{"compound": "reaction of water with Si(SiH3)3-Br (a cluster model for silicon previously etched with a halogen) that breaks the Si-Br bond in aqueous solution", "system": "no further explicit solvent waters, etchant at 1 M, direct pathway, no adduct", "method": "ωB97M-V/SMD//B3LYP-D4", "remark": "this method missed its lab check; the change with temperature is unreliable; rough, as its top isn't a saddle", "ΔG‡(80 °C, largest rise from reactants or any earlier minimum) [kJ/mol]": 108.0, "common logarithm of the transition-state theory (TST) rate per bond per second in pure water at 80 °C": -3.1, "ΔG‡(160 °C, largest rise from reactants or any earlier minimum) [kJ/mol]": 114.6, "common logarithm of the transition-state theory (TST) rate per bond per second in pure water at 160 °C": -0.9}